Simulation summary

## InGaBSb3 (Cc)
DFT-PBEsol results
aggregate compressional wave velocity VP: 4.263 km s⁻¹
vt (polycrystal): 2.462 km s⁻¹
θD from the mean sound velocity: 274.8 K

## BaSr4N2S2 (C2/m)
DFT-PBEsol results
aggregate compressional wave velocity VP: 4.450 km s⁻¹
vt (polycrystal): 2.409 km s⁻¹
θD from the mean sound velocity: 272.9 K

## Ag8CuCo (Cmmm)
DFT-PBEsol results
remark: not the ground state
aggregate compressional wave velocity VP: 4.176 km s⁻¹
vt (polycrystal): 1.992 km s⁻¹
θD from the mean sound velocity: 267.3 K

## PbSnCl2I2 (P-1)
rVV10 results
remark: doubtful: it relaxed to a cell whose proportions differ from the given one's by over 8%
aggregate compressional wave velocity VP: 2.324 km s⁻¹
vt (polycrystal): 1.016 km s⁻¹
θD from the mean sound velocity: 103.9 K